DFT results

[r²SCAN] H interstitial in amorphous In-Hf-O (In:Hf = 5:1), realization no. 4 of the 155-atom cell, electron chemical potential at the CBM, atomic reference ½H2 (remark: a learned potential made the glass; not checked against measurements; includes a lasting rearrangement of the glass): formation energy at the energetically preferred site for a hydroxyl beside a pair of trapped electrons, net charge -1 = -0.67 eV
[DD-PBE0] H interstitial in 1:1:1 (In:Sn:Zn) amorphous In-Sn-Zn oxide, realization no. 5 of the 150-atom cell, electron chemical potential at the CBM, atomic reference ½H2 (remark: a learned potential made the glass; not checked against measurements; includes a lasting rearrangement of the glass): formation energy at the energetically preferred site for a hydroxyl beside a pair of trapped electrons, net charge -1 = -0.53 eV
[HSE06 (relaxed in HSE06)] interstitial H in amorphous In-W oxide (In:W = 14:1), 156-atom sample no. 6, Fermi level at the conduction band minimum, against ½H2 (remark: a learned potential made the glass; not checked against measurements): min. E_f over sites (charge state +1) = -1.49 eV, most-stable-site formation energy (charge -1, only hydridic H counted at -1) = 0.89 eV, formation energy at the energetically preferred site for a hydroxyl beside a pair of trapped electrons, net charge -1 = 0.37 eV
[HSE06 (relaxed in HSE06)] H interstitial in amorphous Sn-Zn-O (Sn:Zn = 1:1), realization no. 5 of the 155-atom cell, electron chemical potential at the CBM, atomic reference ½H2 (remark: a learned potential made the glass; not checked against measurements; includes a lasting rearrangement of the glass): formation energy at the energetically preferred site for a hydroxyl beside a pair of trapped electrons, net charge -1 = 0.15 eV
[HISS] interstitial H in amorphous In-Ga-Sn-Zn oxide (In:Ga:Sn:Zn = 2:1:1:2), 145-atom sample no. 4, Fermi level at the conduction band minimum, against ½H2 (remark: a learned potential made the glass; not checked against measurements): min. E_f over sites (charge state +1) = -0.99 eV, most-stable-site formation energy (charge -1, only hydridic H counted at -1) = 0.29 eV, formation energy at the energetically preferred site for a hydroxyl beside a pair of trapped electrons, net charge -1 = -0.20 eV